DFT results

compound; symmetry; method; computed energy gap [eV]; observed
As₂Se₃; P2₁/c; HSE06@PBE; 1.6; band gap 1.8 eV